First-principles data

When the recoil ejection of W from the surface of initially clean W(110) surface with Cl at a coverage of 4.7 × 10¹⁴ cm⁻² (surface-normal outward recoil, W with 10 W-W / 2 W-Cl bonds to the surface, 1.83 Å below the topmost atom, lateral cell 0.85 nm², 0 K) is calculated with r2SCAN meta-GGA, the mean length of the W-W bonds anchoring it to the surface, before the kick is 2.93 Å, the mean W–Cl anchoring bond length, pre-kick is 2.62 Å, the QTAIM charge of the kicked W atom prior to the kick is 0.23 e, the mean Bader charge on the bonded Cl neighbors before the kick is -0.59 e and the mean Bader charge on the bonded W neighbors before the kick is 0.11 e.